{"compound": "Ag3Pd", "space_group": "Pm-3m", "system": "neutral Pd vacancy, 32-atom cell, Ag-rich", "method": "PET-OMAD-S (machine-learned potential)", "defect formation energy [eV]": 1.02}
{"compound": "GeSi2N4", "space_group": "No. 6", "system": "neutral V_{N} (site 8 of 8), 28-atom supercell, referenced to the pure elements", "method": "PET-OMat-S (machine-learned potential)", "defect formation energy [eV]": 3.02}
{"compound": "ordered NaTa0.5Nb0.5O3", "space_group": "No. 5", "system": "neutral V_{Na} (site 2 of 2), 30-atom supercell, referenced to the pure elements", "method": "DFT-PBEsol", "defect formation energy [eV]": 4.63}
{"compound": "RhAl3", "space_group": "Pm-3m", "system": "neutral H interstitial, 32-atom cell, Al-rich", "method": "PET-OMAD-S (machine-learned potential)", "defect formation energy [eV]": 0.55}